transition-state theory on rev-vdW-DF2//r²SCAN+rVV10 predicts that the reaction [C4H9S]* + HfCl4 → Cl* + [C4H9S]HfCl3* at a full inhibitor layer of butanethiol (bound by BuSH → C4H9S* + ½ H2; 5.0 per nm²), less one molecule per cell, on (2×1) oxygen-covered Mo(110) surface (½ ML in threefold sites) (1.82 nm² periodic slab, gas held at 10 Pa) (remark: not checked against measurements; from a constrained structure, not a true saddle; the product can fall back, so it assumes a further step that takes 1 s; the reference layer relaxed to a lower form; the top may be a constrained point on the way into the layer; with estimated vibrations) has a log₁₀ of the net reaction rate per surface site (s⁻¹) at 150 °C, side reactions ignored of -1.7, a log₁₀ of the net reaction rate per surface site (s⁻¹) at 250 °C, side reactions ignored of -2.4 and a log₁₀ of the net reaction rate per surface site (s⁻¹) at 350 °C, side reactions ignored of -4.2.